When a surface Si atom (bonded to 3 Si, and to Pt of the adsorbate; 0.3 Å below the adsorbate-free surface's top heavy atom) beside reacted Pt(MeCp)Me3 (split into C8H13Pt (on Si) and CH3 (on Si)) on bare Si(100), with buckled dimers (p(2×2)) (coverage 0.85 per nm²) is calculated with r2SCAN+rVV10 (remark: other products may be lower), the min. Si-Si bond distance is 2.34 Å, the maximum bond distance r_max(Si–Si) is 2.43 Å and the length of the Si-Pt bond to the adsorbed species is 2.37 Å.